Compound & Space group & Case & Theory & Remark & Result \\
\hline
SiF/NiSi(111), Ni/Si-terminated surface & - & simulation cell of 1.16 nm² in the surface plane & optB88-vdW//rev-vdW-DF2 & not checked against measurements & mean energy of formation per adspecies at a surface density of 0.9 nm⁻², relative to HF(g), SiH$_{4}$(g) and H$_{2}$(g) -1.97 eV; mean energy of formation per adspecies at a surface density of 3.5 nm⁻², relative to HF(g), SiH$_{4}$(g) and H$_{2}$(g) -1.71 eV; mean energy of formation per adspecies at a surface density of 6.9 nm⁻², relative to HF(g), SiH$_{4}$(g) and H$_{2}$(g) -1.52 eV; mean energy of formation per adspecies at a surface density of 8.6 nm⁻², relative to HF(g), SiH$_{4}$(g) and H$_{2}$(g) -1.48 eV; mean energy of formation per adspecies at a surface density of 10.4 nm⁻², relative to HF(g), SiH$_{4}$(g) and H$_{2}$(g) -1.47 eV; mean energy of formation per adspecies at a surface density of 13.0 nm⁻², relative to HF(g), SiH$_{4}$(g) and H$_{2}$(g) -1.14 eV \\
saddle point for the gas-phase WO$_{2}$Cl$_{2}$ + HCOOH → WO$_{2}$(HCOO)Cl + HCl protonolysis reaction & - & on the singlet potential energy surface & ωB97X-D3(BJ) & - & W···Cl separation in the bond undergoing cleavage 2.98 angstrom; Mayer bond order of the breaking W–Cl bond 0.24; H···O separation in the bond undergoing cleavage 1.98 angstrom; Mayer bond order of the breaking H–O bond 0.04; distance between the W and O atoms of the bond being made 1.95 angstrom; Mayer's bond order for the nascent tungsten-oxygen bond 0.82 \\
decomposition of chemisorbed or physisorbed CH$_{3}$CHCH$_{2}$ to surface-bound CH$_{3}$CHCH and H on Al/Rh-terminated RhAl(110) & - & - & RPBE//rev-vdW-DF2 & - & reaction barrier measured from the adsorbed reactant 0.71 eV; transition-state energy relative to the gas-phase reactant 0.51 eV \\
Ru(0001), with a quarter layer of O in hcp hollows (2×2) & - & reaction MoOCl4 → MoCl4* + O*, 1.01 nm² cell & r2SCAN+rVV10 & this method missed its lab check on barriers; a higher saddle may lie on the way & surface reaction barrier starting from the adsorbed state 0.67 eV; E$_{TS}$ relative to the separated reactants -2.85 eV \\
alpha-quartz silica & P3$_{2}$21 & As$_{\mathrm{Si}}$–Mg$_{\mathrm{Si}}$, charge 0, spin 1/2, about C1 symmetry, nucleus: O with 2 Si at 1.61 to 1.62 Å, 2.62 Å from the atom with the most spin & HSE06 hybrid DFT & HSE06, which gave the structure, may spread the hole too far & isotropic ¹⁷O hyperfine constant A$_{iso}$ -7.47 MHz; anisotropic ¹⁷O hyperfine coupling constant b (A∥ = a + 2b) -2.78 MHz; C$_{Q}$(¹⁷O) -5.29 MHz; electric field gradient asymmetry parameter 0.24; Voronoi spin population of the atom 0.015 electrons; integrated s spin density inside the atomic PAW sphere 0.001 electrons \\
a-InGaZnO (In:Ga:Zn = 1:1:2) & - & Zn atom (bonded to 4 O; 3.29 Å from the defect) at interstitial H (charge +1; as a hydroxyl; nearest metals Ga at 2.4 Å, Zn at 2.6 Å, Zn at 2.8 Å, Ga at 2.8 Å and In at 3.0 Å) & HSE06 on r2SCAN geometries & such values missed their lab check; a learned potential made the glass & ⁶⁷Zn C_Q 26.4 MHz \\
InGaZnO$_{4}$ (amorphous, low density, 5.53 g/cm³) & - & Ga atom (bonded to 5 O; to 4 O without the defect; 2.37 Å from the defect) at interstitial H (charge -1; as a hydroxyl; nearest metals Ga at 2.4 Å, Zn at 2.5 Å, Ga at 2.7 Å, In at 2.9 Å and Zn at 3.0 Å) & r2SCAN meta-GGA & not checked against measurements; a learned potential made the glass; metals trap two of the electrons, and in HSE06 such forms are almost never as stable as charge +1; includes a lasting rearrangement of the glass; without the cell's charged background, about 0.2 eV higher per unit of positive charge; with the core hole its sign may differ & ΔE$_{B}$(Ga 1s, initial state) with respect to the pristine-film Ga average -0.30 eV; Ga 1s binding energy shift in the initial-state approximation, relative to the same atom without the defect 0.04 eV \\
the reaction SiI3N(C(CH3)(NCH3))(CH3)* → SiI2N(C(CH3)(NCH3))(CH3)* + I* on Si-terminated IrSi(011) (axes b < a < c) & - & - & r2SCAN+rVV10//rev-vdW-DF2 & not checked against measurements; a lower, chelated state may have been missed & ΔE$_{rxn}$ (species adsorbed separately) -2.60 eV \\
F_Cu in Cu(110) (site depth 3.7 Å) & - & - & rev-vdW-DF2 & - & signed vertical distance of F above the clean slab's top atoms -3.26 angstrom; distance of F from the ideal lattice position 0.48 angstrom; nearest F–Cu separation 2.29 angstrom; Bader charge on F -0.73 e; largest atomic displacement in the host lattice 0.19 angstrom \\
gas-phase reaction Pt(CH3)3Cp → Pt(CH3)Cp + C2H6 & - & - & PBE0-D3(BJ) & the same calculation in ωB97M-V missed its lab check on main-group barriers & activation enthalpy at 298 K (one step) 187.5 kJ mol⁻¹; ΔS‡ at 298 K and 1 bar for one step -17 J/(mol K) \\
gaseous SnMe3(NH2) & - & name: amidotrimethyltin & PBE0-D3(BJ)//ωB97X-D3(BJ) & not checked against measurements & first vertical ionization energy 8.59 eV; adiabatic ionization energy (AIE) 8.01 eV \\
bare TiSi$_{2}$ (001) substrate (C54 phase) & - & N atom (in C12H29N3Ta; bonded to C and Ta) of reacted Ta(NtBu)(NEt2)3 (split into C12H29N3Ta (on Si and Ti) and C4H10N (on Si and Ti)), coverage 0.64 × 10¹⁴ cm⁻² & r2SCAN ΔSCF on r2SCAN+rVV10 geometries & its lab check passed, but had no case like this; the thin slab distorts; the surface is metastable, as it has a lower form; other products may be lower & N 1s core-level binding energy relative to E$_{F}$ (calibrated against one experimental peak) 396.55 eV \\
a shorted capacitor of wurtzite Al0.67Sc0.33N (0001) between Al(111) electrodes & - & 8 cation planes thick, ordered alloy with zigzag chains of the rarer cation, fcc Al strained to fit the film, abrupt single-domain model, with 1/3 N removed and 1/3 O added for each outermost cation at its top interface, polarized toward the top interface & TASK on r2SCAN+rVV10 geometries & not checked against measurements; an electrode reconstructed; an electrode reconstructed in the reference capacitor & Φ$_{n}$(top interface) − Φ$_{n}$(stoichiometric top interface) -0.77 eV \\
MoOF$_{3}$* dissociation to MoF$_{3}$* + O* at the (110) surface of molybdenum & - & - & harmonic transition-state theory on r2SCAN+rVV10//rev-vdW-DF2 & the same calculation in rev-vdW-DF2 missed its lab check on barriers; the saddle has no imaginary mode on a rigid slab; an earlier saddle may be higher & base-10 logarithm of the forward reaction rate constant in s⁻¹ at 200 °C 9.3; base-10 logarithm of the forward reaction rate constant in s⁻¹ at 300 °C 9.9; base-10 logarithm of the forward reaction rate constant in s⁻¹ at 400 °C 10.3; common logarithm of the rate constant of the back reaction in s⁻¹ per site, at 300 °C and unit coverages 5.6 \\
α-Al$_{2}$O$_{3}$ (0001) (hydroxylated, bridging OH: 15.3 nm⁻²) & - & Al atom (in CH3Al; bonded to C, and to 3 O of the surface) of the adsorbed product of the step O-H* + O-AlMe2* → (O)2AlMe* + CH4 (earlier: AlMe3 monomer binds at O-H and loses Me as CH4), coverage 0.73 × 10¹⁴ cm⁻² & r2SCAN+rVV10 & the product may have lower forms & bond length d(Al-C) 1.94 angstrom; length of the shortest bond from aluminum to surface oxygen 1.75 angstrom; largest Al(adsorbate)–O(surface) bond distance 1.87 angstrom; height relative to the topmost heavy atom of the surface before adsorption 1.1 angstrom \\
hexafluorobutadiene adsorbed on bare Pt(111) & - & undissociated, 0.94 molecules/nm² & r2SCAN+rVV10 & - & minimum C-Pt distance between adsorbate C and surface Pt 2.02 angstrom; largest Δr(C–C) upon adsorption 0.208 angstrom; maximum change in C–F bond length upon adsorption 0.048 angstrom \\
CH$_{3}$CHCHC(CH$_{3}$)O* → CH$_{3}$CCHC(CH$_{3}$)O* + H* on the Si-terminated CoSi$_{2}$(111) surface & - & - & rev-vdW-DF2 & this method missed its lab check & reaction barrier measured from the adsorbed reactant 0.56 eV; transition-state energy relative to the gas-phase reactant -1.10 eV \\
saddle point for F migration into the Al/Sc-terminated (111) surface of Al$_{3}$Sc & - & end states: most stable surface site and most stable subsurface site down to 2.15 Å, moving atom: the most weakly adsorbed of 4 F per cell (4.6 nm⁻²), others remain adsorbed & rev-vdW-DF2 & the saddle leads to a state with another adatom moved & Bader charge on F -0.89 e \\
SiO2 on the polar faces of 4H-SiC & - & C dangling bond (backed by three Si) (charge 0; spin moment 1 μB; 0.9 Å into the 4H-SiC from the interface at the C face (000-1) of 4H-SiC; nearest its centre are C at 0.0 Å, Si at 1.8 Å and Si at 1.8 Å) in a stack & PBEsol on HSE06 geometries & atoms' shifts narrowly missed their lab check; one small model of the interface & initial-state contribution to the defect-induced O 1s binding-energy shift of an atom 3.2 Å from the defect's center -0.04 eV; change in Si 2p binding energy on introducing the defect (initial-state model, 2-atom average at 3.4 Å from the defect centre) 0.00 eV \\
HF attack on a Si(OH)$_{3}$-GeH$_{3}$ cluster representing SiGe with Si–Ge bond rupture in aqueous medium & - & associative pathway, 3 additional explicit waters, etchant concentration 1 mol/L & PBE0-D3(BJ)/SMD//B3LYP-D4 & this method missed its lab check; ωB97M-V's barriers for Ge and SiGe are far above those from measured etch rates & ΔG‡ at 25 °C (maximum rise in G from the reactants or any prior minimum) 55.2 kJ mol⁻¹; log10 of the pseudo-first-order Eyring rate constant per bond in s⁻¹ at 25 °C and 1 mol/L etchant 3.1 \\
the reaction AlH2(Me-amd)* → AlH(Me-amd)* + H* on IrAl(110) & - & Me-amd: N,N'-dimethylacetamidinate & non-spin-polarized r2SCAN+rVV10//rev-vdW-DF2 in VASP & the same calculation in rev-vdW-DF2 missed its lab check; these minima needn't be the lowest & E$_{a}$ (forward, from the last local minimum before the TS) 0.173 eV; reverse E$_{a}$ from the product-side minimum next to the TS 0.018 eV \\
perovskite compound PbTiO$_{3}$ & - & film orientation: (001), biaxial strain: -2%, SG: P4mm, axes: pseudocubic, a ≤ b & DFT-LDA & not checked against measurements & unit-cell edge length a 3.844 angstrom; unit-cell edge length b 3.844 angstrom; c 4.086 angstrom; formula-unit volume 60.39 Å3; mean angle subtended at a shared anion by adjacent octahedral cations 167.9 ° \\
polar orthorhombic (Pca21) Hf0.5Zr0.5O2 with Sr on 3.12% of the cation sites and compensating vacancies on 1.56% of the O sites & - & stress-free, one quasi-random Zr16Hf15SrO63 cell, uniform polarization reversal with oxygen crossing the cation planes, through Pbcm & DFT (PBEsol) & the same calculation in r2SCAN+rVV10 missed its lab check; real films switch at far lower fields & intrinsic E$_{c}$ from the steepest slope of the path (forward) 16.9 MV/cm; intrinsic coercive field from the maximum slope of the switching path, backward 17.3 MV/cm \\
AlN (wurtzite), Sr content 4.17% and Sn content 4.17% of cation sites & - & 0 GPa, Al$_{44}$Sr$_{2}$Sn$_{2}$N$_{48}$ quasirandom supercell, single configuration & DFT (PBEsol) & - & c-axis longitudinal speed of sound under open-circuit conditions 9.81 km s⁻¹ \\
gaseous Rh(C5Me5) & - & name: (pentamethylcyclopentadienyl)rhodium & ωB97M-V//ωB97X-D3(BJ) & - & C 2p character of the vertically ionized orbital 48 %; Rh 4d character of the vertically ionized orbital 43 %; H 1s character of the vertically ionized orbital 5 %; RMS radius of the orbital vacated by vertical ionization 1.9 angstrom \\
gaseous IrCl3Br⁺ & - & singlet, cation of: bromotrichloroiridium & PBE0-D3(BJ)//ωB97X-D3(BJ) & - & singlet–triplet electronic energy gap (E$_{T}$ − E$_{S}$) 0.39 eV \\
gas-phase dissociation Zn(iBu) → Zn + iBu & - & - & CCSD(T)//ωB97X-D3(BJ) & not checked against measurements & dissociation energy at 0 K 0.65 eV \\
β-Si$_{3}$N$_{4}$(0001) terminated with 6.0 Cl/nm² and 6.0 NH/nm² & - & butanethiol adsorbed, lateral cell area: 1.50 nm² & HSE06-D3(BJ)//r2SCAN+rVV10 & not checked against measurements & molecular E$_{ads}$, negative for exothermic adsorption -0.43 eV \\
baddeleyite-type hafnium oxide & - & Ti$_{\mathrm{Hf}}$–V$_{\mathrm{O}}$, charge +1, spin 1/2, on the O site with 3 Hf at a mean 2.08 Å, about C1 symmetry, nucleus: O with 1 Ti at 1.96 Å and 2 Hf at 2.09 to 2.15 Å, 1.96 Å from the atom with the most spin & PBEsol on HSE06 geometries & - & isotropic ¹⁷O hyperfine constant A$_{iso}$ 3.90 MHz; anisotropic ¹⁷O hyperfine coupling constant b (A∥ = a + 2b) -1.79 MHz; C$_{Q}$(¹⁷O) -1.27 MHz; Voronoi spin population of the atom 0.003 electrons \\
bare C54-TiSi2(001) versus amorphous HfO2 with 6.7 OH per nm² & - & initial uptake of tetrakis(dimethylamido)hafnium after the inhibitor acetylacetone (enol) (100 Pa; a layer with a one-molecule gap in each cell wherever it stays), precursor at 10 Pa & transition-state theory on rev-vdW-DF2//r2SCAN+rVV10 (no better than guessing on published processes) & this method missed its lab check on sticking probabilities; first steps on ideal surfaces, not a film's selectivity; one patch of a glass that a learned potential made; the limits are for a further step that takes 1 s or no time; the slab has a lower form; this approach missed its lab check on selectivity; uptake on HfO2 is rough; uptake on TiSi2(001) may be too low & lower-bound log₁₀ uptake-rate ratio, TiSi$_{2}$(001)/HfO$_{2}$, at 150 °C 10.9; upper end of the estimated range of log10 of the TiSi$_{2}$(001)-to-HfO$_{2}$ uptake rate ratio at 150 °C 20.4 \\
wurtzite ZnO alloyed with Cd at 25% of the cation sites & - & 0 GPa, Zn$_{36}$Cd$_{12}$O$_{48}$ quasirandom supercell, single configuration & r2SCAN+rVV10 & not checked against measurements & c-axis longitudinal speed of sound under open-circuit conditions 5.82 km s⁻¹ \\
ZnO (P63mc) with In on 1.39% of the Zn sites (5.9×10²⁰ cm⁻³) & - & periodic array of neutral dopants, at the undoped r2SCAN lattice, no spin-orbit coupling & TASK on r2SCAN geometries & not checked against measurements & E$_{F}$ − E$_{C}$ 0.769 eV \\